Calculated properties

formula, space group, system, theory, remark, result
"gallium zinc oxide (amorphous, 1 Ga per 1 Zn)", -, "Ga atom (bonded to 4 O; 1.83 Å from the defect) at an O vacancy (charge +2; the missing O was bonded to 3 Ga; nearest metals Ga at 1.8 Å, Ga at 2.2 Å, Ga at 2.5 Å, Zn at 2.9 Å and Zn at 3.8 Å)", r²SCAN, "not checked against measurements; a learned potential made the glass; includes a lasting rearrangement of the glass; without the cell's charged background, about 0.2 eV higher per unit of positive charge; with the core hole its sign may differ", initial-state contribution to the Ga 1s binding energy shift from the average over Ga atoms in the defect-free film 0.14 eV; initial-state Ga 1s core-level shift (CLS) from the same atom's binding energy in the pristine structure -0.10 eV
"NH2/NH-terminated β-Si3N4(0001) (6.0 NH2 nm⁻², 6.0 NH nm⁻²)", -, "band of the rock of NH2 bonded to Hf (one mode per cell) at the reacting site before the step N-HfCl(NH2)2* + NH3 → N-Hf(NH2)3* + HCl (earlier: HfCl4 binds at N-H and loses Cl as HCl, then NH3 replaces the grafted group's Cl with NH2, releasing HCl (twice)), 1.5 nm² cell", PBEsol, "not checked against measurements; less sure, as it couples to atoms that were held; rough, from few k-points", total in-plane IR intensity per cell (both components added) 280 km/mol
the gas-phase protolysis TaI5 + PH3 → Ta(PH2)I4 + HI, -, -, transition-state theory with Eckart tunneling on CCSD(T)//ωB97X-D3(BJ), "the same calculation in ωB97M-V missed its lab check on rates; its basis overbinds saddles with such heavy atoms, so the barrier is probably too low", log10 of the bimolecular rate constant in cm³/(molecule·s) at 100 °C (high-pressure limit) -23.1; log10 of the bimolecular rate constant in cm³/(molecule·s) at 200 °C (high-pressure limit) -21.1; log10 of the bimolecular rate constant in cm³/(molecule·s) at 300 °C (high-pressure limit) -19.7; log10 of the bimolecular rate constant in cm³/(molecule·s) at 400 °C (high-pressure limit) -18.7
"gallium zinc oxide (amorphous, 5 Ga per 1 Zn)", -, "Ga atom (bonded to 4 O; 3.67 Å from the defect) at an O vacancy (charge 0; the missing O was bonded to 3 Ga; nearest metals Ga at 1.5 Å, Ga at 1.6 Å, Ga at 2.1 Å, Ga at 3.6 Å and Ga at 3.7 Å)", HSE06 on r2SCAN geometries, such values missed their lab check; a learned potential made the glass, ⁷¹Ga QCC (C_Q) 25.7 MHz
(101) surface of α-cristobalite SiO2 with 4.9 Q³ silanols/nm², -, "band of the antisymmetric deformation of CH3 bonded to N (12 modes per cell) at the reacting site after the step O-H* + Mo(NMe2)4 → O-Mo(NMe2)3* + HNMe2, 1.6 nm² cell", r2SCAN+rVV10, such values missed their lab check in r2SCAN+rVV10; the product may have lower forms, harmonic frequency ω of the band's lowest-frequency mode 1450 1/cm; max. harmonic freq. in the band 1504 1/cm; harmonic vibrational frequency for an electric field normal to the surface 1486 1/cm; harmonic wavenumber ν̃ probed by an in-plane electric field 1471 1/cm
hexagonal La2O3, P-3m1, "Hf on La's site next to N on O's site, charge 0, on the O site with 4 La at 2.37 to 2.45 Å, atom: N with 1 Hf at 1.96 Å and 3 La at 2.39 Å, part of the defect", PBEsol ΔSCF on r2SCAN geometries, such values missed their lab check, N 1s core-level binding energy shift relative to substitutional N on the O site in charge state -1 0.76 eV
amorphous oxide with a metal composition of In:Ga:Zn = 3:2:1, -, "O atom (bonded to 1 In, 1 Ga and 1 Zn; 3.50 Å from the defect) at an O vacancy (charge +2; the missing O was bonded to 1 In and 2 Ga; nearest metals Ga at 1.9 Å, Ga at 2.1 Å, In at 2.1 Å, In at 3.3 Å and Ga at 3.5 Å)", r²SCAN, "not checked against measurements; a learned potential made the glass; includes a lasting rearrangement of the glass; without the cell's charged background, about 0.2 eV higher per unit of positive charge; with the core hole its sign may differ", initial-state contribution to the O 1s binding energy shift from the average over O atoms in the defect-free film -0.12 eV; initial-state O 1s core-level shift (CLS) from the same atom's binding energy in the pristine structure 0.08 eV
5-coordinated surface site of CrF3 (01-12), -, "reaction CrCl* + F* + SiCl4(g) → CrCl2* + SiFCl3(g) at a top Cr atom (originally bonded to 5 F), 1.27 nm² cell", rev-vdW-DF2//r2SCAN+rVV10, not checked against measurements; a state may be metastable; its electronic state is in doubt, ΔE_rxn for the ligand-uptake step -0.35 eV
indium substituting for aluminum near the interface of amorphous Al2O3 on amorphous InGa3Zn2O8, -, "5.2 Å into the amorphous Al2O3 from interface 1, at a site bonded to 6 O", r²SCAN, one site in one model; one charge is only metastable; the same calculation in HSE06 missed its lab check, "trap energy E_T − E_V for the +1/0 transition, with respect to the a-InGa3Zn2O8 valence band 0.29 eV"
CH3CHOH adsorbate on Ir(111) predosed with 1.9 hfac per square nanometre, -, "1.61 nm² cell, hfac: hexafluoroacetylacetonate", optB88-vdW//rev-vdW-DF2, the same calculation in rev-vdW-DF2 missed its lab check on clean surfaces; the clean surface's cell may differ in width, "E_ads − E_ads(clean surface), positive if weaker -0.05 eV"
gallium(III) arsenide, -, "As vacancy paired with Be incorporated on the Ga sublattice, net spin 0 μB at charge 0 and 1 μB at charge -1, in a metastable form at charge 0", DD-r2SCAN, one charge is never the lowest (negative U); such values missed their lab check, emission linewidth at 0 K for hole capture by the -1 charge state 0.13 eV
Ga3AlP4, P-43m, "Na on Al's site, an ordered alloy", DD-RSH-CAM, this charge state isn't settled, "shortest Na–P bond length, q = -2 2.53 angstrom; sodium displacement from the lattice site in the -2 charge state 0.03 angstrom"